Compound; Symmetry; Case; Theory; Remark; Transverse strain ε⊥ orthogonal to [11̄0] and the load under an applied tensile strain of 35% [%]; Transverse strain ε⊥ orthogonal to [11̄0] and the load under an applied tensile strain of 37.5% [%]; Transverse strain ε⊥ orthogonal to [11̄0] and the load under an applied tensile strain of 40% [%]; Transverse strain ε⊥ orthogonal to [11̄0] and the load under an applied tensile strain of 42.5% [%]; Transverse strain ε⊥ orthogonal to [11̄0] and the load under an applied tensile strain of 45% [%]; Transverse strain ε⊥ orthogonal to [11̄0] and the load under an applied tensile strain of 47.5% [%]
CaO; Fm-3m; in tension along [111], other stresses relaxed; r2SCAN; past the first instability in r2SCAN; 0.1; 0.6; 1.1; 1.7; 2.3; 2.9